When the H-transfer step from adsorbed SiH(CH3)2 to the Ru(0001) surface, SiH(CH3)2* → Si(CH3)2* + H* is calculated with optB88-vdW//rev-vdW-DF2 (remark: not checked against measurements), the reaction energy with each species adsorbed separately is -0.03 eV.